At the DFT (r2SCAN) level, Li2Ba3TaO6 [P-3m1] shows a principal component of the electric field gradient at the lithium site of 0.30 ×10²¹ V/m², a quadrupole asymmetry parameter for lithium of 0.00, a magnitude of the Li quadrupole coupling constant of 0.293 MHz, a highest zero-field quadrupole resonance frequency of the Li nuclei of 0.147 MHz, a principal component of the electric field gradient at the tantalum site of -6.12 ×10²¹ V/m² and a quadrupole asymmetry parameter for tantalum of 0.00. At the DFT (r2SCAN) level, CeCuLa2S5 [Cmc21, No. 36] shows a principal component of the electric field gradient at the copper site of 3.70 ×10²¹ V/m², a quadrupole asymmetry parameter for copper of 0.03, a magnitude of the Cu quadrupole coupling constant of 19.7 MHz and a highest zero-field quadrupole resonance frequency of the Cu nuclei of 9.83 MHz. At the DFT (r2SCAN) level, C4Sc5Zr [C2/m, No. 12] shows a principal component of the electric field gradient at the zirconium site of -1.33 ×10²¹ V/m² and a quadrupole asymmetry parameter for zirconium of 0.37. At the r2SCAN+rVV10 level, Ir3La8PtTe4 [R-3m, No. 166] shows a principal component of the electric field gradient at the iridium site of -7.88 ×10²¹ V/m², a quadrupole asymmetry parameter for iridium of 0.04, a magnitude of the Ir quadrupole coupling constant of 155 MHz, a highest zero-field quadrupole resonance frequency of the Ir nuclei of 77.7 MHz, a principal component of the electric field gradient at the platinum site of -6.77 ×10²¹ V/m² and a quadrupole asymmetry parameter for platinum of 0.00. At the DFT (r2SCAN) level, BaIrNa [R-3m, No. 166] shows a principal component of the electric field gradient at the iridium site of 21.1 ×10²¹ V/m², a quadrupole asymmetry parameter for iridium of 0.00, a magnitude of the Ir quadrupole coupling constant of 416 MHz and a highest zero-field quadrupole resonance frequency of the Ir nuclei of 208 MHz. At the DFT (r2SCAN) level, B2OsSc [Pnma, No. 62] shows a principal component of the electric field gradient at the osmium site of 17.2 ×10²¹ V/m² and a quadrupole asymmetry parameter for osmium of 0.49. According to DFT (r2SCAN), Cs3F7Ir [P4/mbm, No. 127] has a principal component of the electric field gradient at the iridium site of -45.2 ×10²¹ V/m², a quadrupole asymmetry parameter for iridium of 0.06, a magnitude of the Ir quadrupole coupling constant of 892 MHz and a highest zero-field quadrupole resonance frequency of the Ir nuclei of 446 MHz. According to DFT (r2SCAN), GaPtRhZn [Pmmm, No. 47] has a principal component of the electric field gradient at the platinum site of 19.8 ×10²¹ V/m² and a quadrupole asymmetry parameter for platinum of 0.43. At the DFT (r2SCAN) level, DyPt2In [P63/mmc] shows a principal component of the electric field gradient at the platinum site of -15.2 ×10²¹ V/m² and a quadrupole asymmetry parameter for platinum of 0.00. According to r2SCAN+rVV10, AuCdNaTe2 [Pccm, No. 49] has a principal component of the electric field gradient at the gold site of -50.6 ×10²¹ V/m², a quadrupole asymmetry parameter for gold of 0.02, a magnitude of the Au quadrupole coupling constant of 670 MHz and a highest zero-field quadrupole resonance frequency of the Au nuclei of 335 MHz. At the DFT (r2SCAN) level, RuAuZn [P4/nmm] shows a principal component of the electric field gradient at the ruthenium site of -0.55 ×10²¹ V/m², a magnitude of the Ru quadrupole coupling constant of 6.08 MHz, a highest zero-field quadrupole resonance frequency of the Ru nuclei of 1.82 MHz, a principal component of the electric field gradient at the gold site of 8.72 ×10²¹ V/m² and a quadrupole asymmetry parameter for gold of 0.00. At the r2SCAN+rVV10 level, Cs3KAu2Bi2 [Pm] shows a principal component of the electric field gradient at the gold site of -46.1 ×10²¹ V/m² and a quadrupole asymmetry parameter for gold of 0.16. At the DFT (r2SCAN) level, AuMn2 [I4/mmm, No. 139] shows a principal component of the electric field gradient at the gold site of -22.1 ×10²¹ V/m² and a quadrupole asymmetry parameter for gold of 0.00. At the r2SCAN+U level, Cs3F9Hg2Ni [P-3m1, No. 164] shows a principal component of the electric field gradient at the mercury site of -0.90 ×10²¹ V/m², a quadrupole asymmetry parameter for mercury of 0.06, a magnitude of the Hg quadrupole coupling constant of 8.44 MHz, a highest zero-field quadrupole resonance frequency of the Hg nuclei of 4.22 MHz, a principal component of the electric field gradient at the nickel site of 0.028 ×10²¹ V/m² and a quadrupole asymmetry parameter for nickel of 0.20. According to r2SCAN+U+rVV10, Cl6CrHgSb [P312, No. 149] has a principal component of the electric field gradient at the mercury site of -2.10 ×10²¹ V/m², a quadrupole asymmetry parameter for mercury of 0.00, a magnitude of the Hg quadrupole coupling constant of 19.6 MHz, a highest zero-field quadrupole resonance frequency of the Hg nuclei of 9.82 MHz and a quadrupole asymmetry parameter for chromium of 0.91. At the DFT (r2SCAN) level, Hf2Ni3AuAl2 [P3m1] shows a principal component of the electric field gradient at the gold site of -13.1 ×10²¹ V/m², a quadrupole asymmetry parameter for gold of 0.00, a magnitude of the Au quadrupole coupling constant of 173 MHz and a highest zero-field quadrupole resonance frequency of the Au nuclei of 86.5 MHz.